formula; system; functional; remark; vertical charge transition level above the Si0.75Ge0.25 VBM (charge -1 → 0) [eV]; Franck-Condon relaxation energy in charge state 0 after the vertical transition from -1 [eV]; ΔQ between the relaxed geometries of charge states 0 and -1 [amu^½ Å]
interstitial H near the interface of pseudomorphic Si on Si0.75Ge0.25(001); 4.1 Å into Si from interface 1, 2 Si bonds at q = +1, 1 Si bonds at q = -1; HSE06; "one site in one model; a metastable level; this method missed its lab check; includes rebonding"; 0.11; 0.37; 5.1